Calculated properties

calcium acetylide-II by DFT (PBEsol) → average Ca-site bond length (10 nearest neighbors) 2.753 Å